Simulation summary

ZnSn4Se5 [R-3m] by r2SCAN meta-GGA => N(E) within ~0.2 eV of E<sub>F</sub> 0.043 states/eV per atom
Mo2Ni [I4/mcm], +1.6% biaxial strain in the (001) plane by DFT-LDA => N(E) within ~0.2 eV of E<sub>F</sub> 1.084 states/eV per atom
YCa<sub>2</sub>Se<sub>3</sub> [P-3m1], lattice fixed to that of Ca<sub>2</sub>YS<sub>3</sub> by HSE06 hybrid DFT => N(E) within ~0.2 eV of E<sub>F</sub> 0.186 states/eV per atom, Voigt–Reuss–Hill shear modulus 52.38 GPa, Hill Young's modulus E<sub>H</sub> 133.6 GPa, elastic constant C<sub>11</sub> 166.4 GPa, elastic constant C<sub>12</sub> 53.38 GPa, elastic constant C<sub>13</sub> 77.66 GPa
ZrCu [Cm], -4.5% [001] uniaxial strain, lateral dimensions fixed by r2SCAN meta-GGA => N(E) within ~0.2 eV of E<sub>F</sub> 0.880 states/eV per atom, total energy per atom referenced to zero strain 20.36 meV per atom, uniaxial stress (tension positive) -8.441 GPa
Pd<sub>6</sub>Zn<sub>2</sub>B [Fm-3m], lattice fixed to that of Mg<sub>2</sub>Pd<sub>6</sub>B by WC => N(E) within ~0.2 eV of E<sub>F</sub> 0.540 states/eV per atom
NbRb<sub>2</sub>Br<sub>2</sub>I<sub>4</sub> [C2/m] by vdW-DF3-opt1 => N(E) within ~0.2 eV of E<sub>F</sub> 1.093 states/eV per atom
Ga<sub>2</sub>AuPt<sub>4</sub>La [R-3m], lattice fixed to that of LaPt<sub>4</sub>CuGa<sub>2</sub> by r2SCAN meta-GGA => N(E) within ~0.2 eV of E<sub>F</sub> 0.416 states/eV per atom
Sn<sub>2</sub>MnZr<sub>4</sub>Hf<sub>2</sub> [Amm2] by WC => N(E) within ~0.2 eV of E<sub>F</sub> 1.003 states/eV per atom